Calculated properties

the reaction RuCp2* + O* → Ru(cyclo[CCHCHCHCH])(Cp)* + OH* on Ru(10-15) | harmonic transition-state theory on optB88-vdW//rev-vdW-DF2 (remark: the same calculation in rev-vdW-DF2 missed its lab check on barriers; a lower minimum lies just before the saddle) | log10 of the forward rate constant in s⁻¹ at 200 °C, per site at unit coverages: 1.9 | log10 of the forward rate constant in s⁻¹ at 300 °C, per site at unit coverages: 3.8 | log10 of the forward rate constant in s⁻¹ at 400 °C, per site at unit coverages: 5.2
the gas-phase ion-pair formation e⁻ + GaH(NEtMe) → Ga(NEtMe)⁺ + H⁻ + e⁻ | ωB97M-V//ωB97X-D3(BJ) (remark: not checked against measurements) | minimum energy thermochemically required for the reaction at 0 K: 7.78 eV
elementary step CH3OH* → CH3O* + H* on F-covered Ir(111) with 13.6 preadsorbed F atoms per nm², lateral cell area: 1.03 nm² | rev-vdW-DF2 (remark: not checked against measurements) | surface reaction energy ΔE, each adsorbate in its own cell: 1.13 eV
gas-phase reaction CoCl(CO)4 → CoCl(CO)3 + CO | a collision-limit estimate on PBE0-D3(BJ) (remark: not checked against measurements; a ground state's spin is unsure; at the collision or kT/h limit) | common logarithm of an upper bound on the high-pressure-limit rate constant in s⁻¹ at 200 °C: 13.0 | common logarithm of an upper bound on the high-pressure-limit rate constant in s⁻¹ at 300 °C: 13.1 | common logarithm of an upper bound on the high-pressure-limit rate constant in s⁻¹ at 400 °C: 13.1
hydroxylated tetragonal SrTiO3(001), SrO-ended, with 3.3 OH that bridge two Sr and 3.3 lattice OH per nm², etch step *Sr + *OH + HF(g) + NH3(g) → *Sr-F + H2O(g) + NH3(g) (HF turning OH into H2O, with NH3 as the proton's relay, with its F going to Sr), A = 1.21 nm² per surface cell | ωB97M-V//r²SCAN+rVV10 (remark: not checked against measurements; the surface is metastable, as it has a lower form) | E_ads of both molecules together before reaction (negative if bound): -1.36 eV | reaction energy ΔE = E(separated products) − E(separated reactants): -0.78 eV | energy change from the separated reactants to the products as adsorbed, desorption not included: -2.06 eV | combined desorption energy of the two gas-phase products: 1.27 eV
monoclinic HfO2 (space group P2_1/c, #14), interstitial B atom, charge +3, atom: Hf with 7 O at 2.02 to 2.28 Å and 1 B at 2.36 Å, 2.4 Å from the defect | r²SCAN | ground-state partial charge on hafnium from Bader analysis: 2.61 e | shift in the QTAIM atomic charge of Hf from its value in the defect-free crystal: -0.04 e
cluster of 4 Ta atoms on adsorbate-free Si(100) in the p(2×2) buckled-dimer reconstruction, best structure from the search, no reaction with the substrate | HSE06+D3(BJ)//r²SCAN+rVV10 (remark: the same calculation in r2SCAN+rVV10 missed its lab check; an atom lies within the surface; rests on an intact structure that is metastable against reacting with the surface; the program warned about an electronic state; the flat form isn't level) | energy cost of dividing into two surface-bound clusters with 2 and 2 atoms: 2.97 eV
Re at the Σ13 (431)[-111] symmetric tilt grain boundary in bcc Mo, solute on the Mo site 1.7 Å away from the interface plane, boundary area of 1.01 nm² per solute atom | r²SCAN (remark: this method missed its lab check) | ΔE_seg (bulk Mo substitutional reference, negative = exothermic segregation): -0.08 eV
rutile TiO2 with 2 Al for Ti and 1 O vacancy in 16 formula units, lowest arrangement found, (110) film clamped to the lattice of SnO2, space group P1, the ideal rutile cell's axes a ≤ b | r²SCAN+rVV10 (remark: not checked against measurements; the rutile cell can't hold a distortion that may lower it; for one orientation of the dopants; undoped rutile TiO2 comes out much too soft; includes local shifts around the defects) | site-averaged Ti polar displacement δ_a: 0.042 Å | mean polar off-centring of titanium along the b axis: 0.025 Å | mean polar displacement Δ_Ti along c: 0.027 Å
amorphous TiO2 surface bearing 4.1 OH groups per nm², reaction MoCl5 → MoCl4* + Cl* at a full inhibitor layer of acetylacetone (enol) (bound by Hacac + OH* → C5H7O2* + H2O; 2.0 per nm²), 1.46 nm² periodic slab, gas held at 10 Pa | transition-state theory on optB88-vdW//r²SCAN+rVV10 (remark: not checked against measurements; from a constrained structure, not a true saddle; in the adsorbed product the ligand only bridges to the surface; one patch of a glass that a learned potential made; the product can fall back, so it assumes a further step that takes 1 s; the top may be a constrained point on the way into the layer; with estimated vibrations) | log10 of the net turnover frequency in s⁻¹ at 250 °C, neglecting competing reactions: 0.4 | log10 of the net turnover frequency in s⁻¹ at 400 °C, neglecting competing reactions: -2.8 | log10 of the net turnover frequency in s⁻¹ at 550 °C, neglecting competing reactions: -4.9
gaseous Rh(NH2)3, name: triamidorhodium | binary-encounter-Bethe (BEB) theory on Hartree-Fock orbitals with an ωB97M-V threshold (remark: not checked against measurements; Hartree-Fock's electronic state may differ from DFT's) | maximum total electron ionization cross section σ_max: 14.0 Å² | electron energy at the ionization cross section maximum: 78 eV
amorphous Al2O3 surface at a coverage of 7.2 F atoms per nm², Cl atom (bonded to Ti, and to Al of the surface; Cl-Ti 2.66 Å, Cl-surface Al 2.30 Å) of intact adsorbed TiCl4, areal coverage of 0.90 per square nanometer | HSE06 ΔSCF on r²SCAN+rVV10 geometries (remark: its lab check passed, but had no case like this; one small patch, and a learned potential made the glass; the surface is metastable, as it has a lower form; partly dissociated, with a bond stretched by over 18%; a bond of the surface opens) | binding energy E_b of the chlorine 2p3/2 level with respect to the vacuum level of the surface without adsorbates (calibrated to one measured line): 206.09 eV